We ran a collision-limit estimate on r²SCAN-D4//PBE0-D3(BJ) on the gas-phase reaction [AlMe2(OAc)]2 → 2 AlMe2(OAc) (remark: not checked against measurements) and found that its log10 of the upper-bound first-order rate constant (s⁻¹) in the high-pressure limit at 200 °C is 4.9, its log10 of the upper-bound first-order rate constant (s⁻¹) in the high-pressure limit at 300 °C is 7.3 and its log10 of the upper-bound first-order rate constant (s⁻¹) in the high-pressure limit at 400 °C is 9.0.